ordered Mg₀.₂₅Cd₀.₅Zn₀.₂₅S (No. 156) was studied in HSE06, where its calculated widest gap near the Fermi level equals 2.623 eV and its calculated gap between filled and empty levels equals 2.623 eV.
ordered WS₀.₅Se₁.₅ (No. 156) was studied in PBE0@PBE, where its calculated widest gap near the Fermi level equals 2.066 eV and its calculated gap between filled and empty levels equals 2.066 eV.
Within HSE06@PBE, Pb2TeO5 (C2/c) is found to have a calculated widest gap near the Fermi level of 3.307 eV and a calculated gap between filled and empty levels of 3.307 eV.
A tellurium-on-selenium substitution (site 1 of 3) in ordered CdS₀.₅Se₀.₅ (No. 156) (substituted fraction x = 1/9) was studied in PBEsol, where its calculated widest gap near the Fermi level equals 0.327 eV and its calculated gap between filled and empty levels equals 0.327 eV.
N substituting for O (site 1 of 2) in Y4AsO4Cl (P2/m) (12.5% N) was studied in HSE06 (remark: doubtful), where its calculated widest gap near the Fermi level equals 1.202 eV, its net spin moment of the cell equals 0.000 μB and its largest spin moment on one atom equals 0.000 μB.
Within PBEsol, a sodium-on-lithium substitution in lithium aluminate (LiAlO₂) (No. 92) (substituted fraction x = 1/8) is found to have a calculated widest gap near the Fermi level of 4.449 eV and a calculated gap between filled and empty levels of 4.449 eV.
Experimentally, undoped ZrO2 (monoclinic, P21/c) has a band gap of 5.83 eV (direct). An yttrium-on-zirconium substitution in monoclinic zirconia (substituted fraction x = 1/8) was studied in PBEsol, where its calculated widest gap near the Fermi level equals 3.798 eV and its calculated gap between filled and empty levels equals 0.000 eV.
Within HSE06@PBE, a neutral selenium monovacancy (site 2 of 3) in a sheet of antimony selenide (Sb₂Se₃) (30 atoms/cell) is found to have a calculated widest gap near the Fermi level of 0.990 eV and a calculated gap between filled and empty levels of 0.990 eV.